formula  space group  system  functional  remark  surface energy [J/m2]
AgAsO3  No. 12  (110) surface plane, film thickness 12.2 Å  hybrid DFT (HSE06)  doubtful: it includes the strain energy of another functional's geometry  0.51
double perovskite TiZnLa2O6  -  (010) surface plane, film thickness 8.4 Å  hybrid DFT (HSE06)  -  1.03
TlHBr2  No. 140  (100) surface plane, film thickness 3.7 Å  SevenNet-0 (machine-learned potential)  -  0.07
Ba4SbBr5  No. 12  (010) surface plane, film thickness 4.9 Å  PET-MAD-S 1.6 (machine-learned potential)  -  0.26